Computed values

| Formula | Symmetry | Case | Theory | Remark | Result |
|---|---|---|---|---|---|
| reaction MoHCp(CO)3* → MoCp(CO)3* + H* on Mo(110) precovered with 9.1 CO per nm² | - | simulation cell of 1.75 nm² in the surface plane | RPBE//rev-vdW-DF2 | any barrier to entering the layer is left out | apparent activation barrier, referenced to the gas-phase reactant -0.53 eV |
| hydroxylated monoclinic HfO2(-111) with terminal and bridging OH densities of 2.3 and 2.3 nm⁻² respectively | - | band of the O-H stretch of hydrogen-bonded OH bonded to two Hf (the 3rd highest in wavenumber of 3 such; one mode per cell) at the reacting site after the step O-H* + TaCl5 → O-TaCl4* + HCl, lateral cell size 1.3 nm² | PBEsol | not checked against measurements; the product may have lower forms; rough, from few k-points | per-cell infrared absorption intensity summed over x and y in the surface plane 2800 km/mol |
| reaction Ir(C2H4)2(Cp)* → Ir(C2H4)(Cp)* + C2H4* on Ir(211) precovered with 5.5 H per nm² | - | simulation cell of 1.82 nm² in the surface plane | rev-vdW-DF2 | this method missed its lab check on clean surfaces' barriers; an adsorbate's ring lies on the surface, and has nearly left its metal | transition-state energy relative to the adsorbed reactant 0.37 eV |
| substitutional Ru on Al sites at the NiAl(110)/3C-SiC(111) interface (Si-terminated SiC) | - | area per solute 1.16 nm², supercell with 10:14 surface cells, rotation angle 10.9°, in-plane strains in SiC of 1.4% and -0.6% | RPBE | the same calculation in r2SCAN missed its lab check; an idealized interface, with no sites tried inside the SiC; includes a transfer of charge that parted faces wouldn't have | Rice-Wang ΔW_sep per solute, solute retained on the cleaved SiC surface (< 0 embrittling) 0.87 eV |
| the reactant complex of the gas-phase protolysis Al(C2H5)3 + CH3C(O)OH → Al(CH3C(O)O)(C2H5)2 + C2H6 | - | singlet | r²SCAN-D4//ωB97X-D3(BJ) | not checked against measurements | ΔH(298 K) relative to separated reactants -98.6 kJ mol⁻¹ |
| the reaction ZrCl2* + H* → ZrCl* + HCl* on Al-terminated D023-ZrAl3(110) | - | - | harmonic transition-state theory on RPBE//rev-vdW-DF2 | - | log10 of the backward rate constant in site⁻¹ s⁻¹ at 300 °C and unit coverages 11.4 |
| substitutional Mn at a Si site of the coincidence interface joining Si-terminated NiSi2(111) to Ti-terminated TiN(111) | - | area per solute 0.88 nm², supercell with 7:12 surface cells, rotation angle 10.9°, in-plane strains in TiN of -2.8% and -2.8% | r2SCAN | not checked against measurements; an idealized interface, with no sites tried inside the TiN; the solute relaxes over 1 Å off that site | segregation energy at the most stable site, relative to a substitutional site in bulk NiSi2 (negative = favorable segregation) 0.24 eV |
| In-Ga-Zn oxide (amorphous, 10:1:1 metal atomic ratio) | - | O atom (bonded to 3 In at 2.07 to 2.19 Å), undefected host, quenched structure no. 5 | r2SCAN | such values missed their lab check; a learned potential made the glass | nuclear quadrupole coupling constant C_Q of ¹⁷O 5.12 MHz; electric field gradient asymmetry parameter 0.67 |
| surface reaction between Al(CH3)3* and PtF6* giving Al(CH3)3F* and PtF5* on platinum (111) | - | - | harmonic transition-state theory on r²SCAN+rVV10//rev-vdW-DF2 | the same calculation in rev-vdW-DF2 missed its lab check on barriers; a bond is so stretched that an adsorbate may be little more than its pieces; only an estimate, as no saddle converged | lg(kf/s⁻¹) at 200 °C, site-normalised, unit coverages 12.7; lg(kf/s⁻¹) at 300 °C, site-normalised, unit coverages 12.6; lg(kf/s⁻¹) at 400 °C, site-normalised, unit coverages 12.6; log10 of the backward rate constant in site⁻¹ s⁻¹ at 300 °C and unit coverages -6.2 |
| Ti2CN | I41/amd | interstitial Fe, an ordered alloy | RPBE on r²SCAN geometries | - | local magnetic moment on Fe 0.66 Bohr magnetons |
| non-crystalline In-Ga oxide of metal composition In:Ga = 1:5 | - | O atom (bonded to 1 In and 2 Ga; 3.15 Å from the defect) at an O vacancy (charge +2; the missing O was bonded to 1 In and 2 Ga; nearest metals Ga at 2.1 Å, In at 2.3 Å, Ga at 3.1 Å, Ga at 3.5 Å and In at 3.6 Å) | LAK on r²SCAN geometries | such values missed their lab check; a learned potential made the glass; the sign means little, as η is near 1 | nuclear quadrupole coupling constant C_Q of ¹⁷O -5.20 MHz |
| 3C-CSi | - | Mo hopping between interstitial positions, path: the lowest for long-range travel, charge 0 | PBEsol | not checked against measurements | minimum eigenvalue of ΔPij = Pij(saddle) − ⟨Pij(ground state)⟩, averaged over orientations, P being the elastic dipole tensor (positive for expansion) -6.1 eV; ΔP2 (ΔP1 ≤ ΔP2 ≤ ΔP3), principal values of the saddle-point elastic dipole minus the orientation-averaged ground-state dipole, positive = expansive -1.3 eV; maximum eigenvalue of the elastic dipole difference P_saddle − ⟨Pgs⟩, with ⟨ ⟩ the average over orientations (positive = expansive) 9.6 eV |